First-principles data

| crystal | space group | case | functional | remark | result | experiment |
|---|---|---|---|---|---|---|
| SnZrO3 | R-3 | sheet, 1 layer | r2SCAN+rVV10 | - | E_vac − E_VBM 5.88 eV | - |
| CuAg8 | P-31m, #162 | neutral missing Ag atom (next to 9 Ag and 3 Cu), Cu-rich limit, 27-atom supercell | PET-OMAD-S (machine-learned potential) | - | ΔE_f 1.11 eV | - |
| Ga2In4Sr3 | C2/m, #12 | - | PBEsol | - | Θ_D (elastic) 229.7 K | - |
| SrP3 | C2/m, #12 | Sn replacing P (site 2 of 4), site fraction 1/24 | HSE06 | - | calculated largest eigenvalue gap in the neighborhood of the Fermi level 0.553 eV; calculated energy of the lowest unoccupied state relative to the highest occupied state 0.000 eV | - |
| half-Heusler SnCoTa(110) surface | - | 8.3 Å thick layer | r2SCAN | - | EA 4.39 eV | - |
| orthorhombic Bi2Se3 | Pnma | - | PET-OMAD-S (machine-learned potential) | - | formation enthalpy -0.37 eV atom⁻¹ | Bi2Se3 (R-3m): formation enthalpy -33.9 kcal/mol (298 K, free-energy function of solid estimated, Knudsen effusion) |
| NiPd | C2/m, #12 | - | r2SCAN | - | N(E) within ~0.2 eV of E_F 1.105 states/eV per atom; mean Fermi velocity ⟨v_F⟩ 2.968 10⁵ m/s; spin polarization P close to the Fermi level -77.16 %; maximum local spin moment 0.912 μ_B | - |
| IrW | - | film with its surfaces parallel to the (110) planes, ~8 Å thick, outermost Ir replaced by Al | PBEsol | - | vacuum work function 4.27 eV | - |
| NbGa5Se9 | P1 | middle pair | AM05 | - | cell spin magnetic moment 3.998 μ_B; maximum local spin moment 1.441 μ_B | - |
| NaCuF3 | Pnma | (100) surface, 5.6 Å film | r2SCAN+D3(BJ) | - | EA 5.40 eV | - |
| TiCuGeSi | P4/nmm | (101) surface, 10.0 Å film | PBEsol | - | γ_surf 2.06 J/m^2 | - |
| chalcopyrite CdGeAs2 | - | Ca replacing Cd, site fraction 1/10 | PBEsol | - | substitution energy -1.05 eV | - |
| PtCoF6(10-10) surface | R-3, #148 | 5.8 Å thick layer | HISS | - | maximum local spin moment 3.181 μ_B | - |
| MnAu2Ga | Fm-3m | (110) surface, 6.7 Å film | HSE06 | doubtful: it includes the strain energy of another functional's geometry | γ_surf 0.70 J/m^2 | - |
| In2GeTe | I-42d, #122 | - | PBEsol | without LO-TO splitting | ω_max(Γ) 238 cm^-1 | - |
| Zn2Pt2Ba(100) surface | I4/mmm, #139 | 4.3 Å thick layer | HSE06 | - | vacuum work function 3.42 eV | - |